Compound	Space group	Case	Theory	Remark	Formation energy [eV per atom]
MgZnGeO4	Imma	-	DFT (r2SCAN)	doubtful: it includes the strain energy of another functional's geometry	-2.13
silicon monoarsenide	-	two-dimensional (2D) nanosheet	PBE+D3(BJ)	doubtful: it includes the strain energy of another functional's geometry	0.03
Hf4TiSnS12	P-1	two-dimensional (2D) nanosheet, 1 layer	MACE-MPA-0+D3(BJ) (machine-learned potential)	-	-1.34
ordered GeS0.25Se0.25Te0.5	Pmm2	-	DFT (PBE)	-	-0.13
ordered In0.5Ga0.5P	P3m1	-	DFT (r2SCAN)	doubtful: it includes the strain energy of another functional's geometry	-0.40
ordered In0.5Ga0.5AlO3	Cm	-	DFT (LDA)	doubtful: it includes the strain energy of another functional's geometry	-2.61
Hf2Sn2Se3S5	Cm	-	PBE+D3(BJ)	-	-1.02
ordered Al0.5In0.5P0.5As0.5	I212121	-	DFT (PBEsol)	-	-0.35